Simulation summary

TaS2 contact on Si(110)
functional: r2SCAN with HSE06 band edges
remark: this method failed its lab check
barrier height Φ_Bn: 0.04 eV
barrier height Φ_Bp: 1.08 eV

NiSb2 contact on 3C-SiC(100)
functional: r2SCAN with HSE06 band edges
remark: this method failed its lab check
barrier height Φ_Bn: 0.35 eV
barrier height Φ_Bp: 1.87 eV